formula	case	method	remark	net spin moment of the cell [μB]
InS	Ge substituting for In in a sheet, 1 in 18	HSE06	doubtful	1